DFT results

[PBE] Si2CGe (space group R3m), (11-20) surface, 5.2 Å film: work function Φ = 4.78 eV
[PBE] cubic ZrOSe(001) slab (space group P2_13, no. 198), thickness t = 8.7 Å: electron affinity = 3.15 eV
[r2SCAN] monoclinic InAlN2 (space group Cm, no. 8): lattice constant a = 12.19 Å, unit-cell parameter b = 3.306 Å, unit-cell parameter c = 7.921 Å, conventional unit-cell parameter β = 105.1 deg
[PBE] tetragonal Fe2CoNi (space group P4/mmm, no. 123), copper on the cobalt site, x_Cu = 25%: mean density of states in a window of roughly ±0.4 eV centred on EF = 1.097 states/eV per atom, spin polarization near the Fermi level = -70.86 %, net spin magnetisation per cell = 29.8 μB, maximum local spin moment = 2.738 μB
[LDA] monoclinic CoPt2NiSi4 (space group Pm, no. 6): mean density of states in a window of roughly ±0.4 eV centred on EF = 0.267 states/eV per atom
[PET-OMat-S (machine-learned potential)] Rb2CdCl4 (space group I4/mmm), neutral Cd interstitial, 35-atom cell, from the pure elements: energy of formation = 1.10 eV
[PBE0@PBE] zinc-blende SiGe(110) slab, H-passivated thin film, t = 4.0 Å: E_vac − E_VBM = 5.82 eV
[optB88-vdW] orthorhombic PtNiZn2 (space group Pmmm, no. 47): mean density of states in a window of roughly ±0.2 eV centred on EF = 0.250 states/eV per atom
[rSCAN] monoclinic WMoSi4(010) slab (space group P2_1/m, no. 11), thickness t = 6.8 Å: work function Φ = 4.32 eV
[PET-OMat-S (machine-learned potential)] trigonal MgCdSSe (space group P3m1, no. 156), neutral magnesium on the cadmium site, 36-atom simulation cell, with respect to the elemental phases: energy of formation = -1.39 eV
[r2SCAN] wurtzite CdTe (space group P63mc), (10-10) surface, 16.2 Å film: electron affinity = 4.09 eV; vs observed: CdTe (cubic, F-43m): electron affinity 4.4 eV
[LDA] MnP-type NiGe: E_f = -0.39 eV per atom
[r2SCAN] monoclinic Ti3Mo3Al11Ga (space group Cm, no. 8), pair in the far arrangement: closest separation of the Ga atom pair = 4.765 Å
[SevenNet-0 (machine-learned potential)] WMo2Si6 (space group C222) (remark: without LO-TO splitting): ω_max(Γ) = 335 1/cm
[MACE-MPA-0 (machine-learned potential)] C54 TiGe2 (space group Fddd), (010) surface, 4.3 Å film: surface energy γ = 1.36 J/m2
[LDA] monoclinic Hf3Zr2S10 (space group C2/m, no. 12), atomically thin sheet, number of layers: 1 (remark: doubtful: it includes the strain energy of another functional's geometry): E_f = -1.64 eV per atom